[PBEsol+D3] monoclinic SbNTe (P2₁/c): energy of formation = 0.1 eV per atom